Calculated properties

amorphous InGaZnO4 (cooled at 270 K/ps), In atom (with a share of the trapped electrons; neighbours O at 2.10, 2.13, 2.31 and 2.34 Å; nearest metal Zn at 2.85 Å; 2.83 Å from the defect) at interstitial H (charge -1; as a hydroxyl; nearest metals Zn at 2.5 Å, Ga at 2.6 Å, Zn at 2.6 Å, Ga at 2.8 Å and In at 2.8 Å) / HSE06 on r²SCAN geometries (remark: such values missed their lab check, which had only other elements; a learned potential made the glass; it may ionize in a larger cell; metals trap two of the electrons, and in HSE06 such forms are almost never as stable as charge +1) / ¹¹⁵In C_Q -281 MHz / EFG asymmetry parameter η 0.35